crystal; symmetry; method; result
monoclinic ZnGaAlTe2Se2; C2, No. 5; r2SCAN+rVV10; "mean Bader basin volume (Zn) 15.9 Å³; mean Bader basin volume (Ga) 16.1 Å³; mean Bader basin volume (Al) 7.4 Å³; mean Bader basin volume (Te) 40.6 Å³; mean Bader basin volume (Se) 34.5 Å³"
tetragonal MnGa; I4/mmm, No. 139; r2SCAN; "mean Bader basin volume (Mn) 13.6 Å³; mean Bader basin volume (Ga) 18.0 Å³"